Simulation summary

Crystal	Symmetry	System	Functional	Remark	Formation enthalpy [eV]
intermetallic MgSc2Hf	P4/mmm	neutral magnesium on the scandium site (Mg_Sc), 48-atom host supercell, chemical potentials taken from the elemental phases	AM05	doubtful: it includes the strain energy of another functional's geometry	0.1
Y3GeTe2	P-3m1	neutral Te-on-Ge antisite, 24-atom cell, from the pure elements	PET-OMAD-S (machine-learned potential)	-	-0.9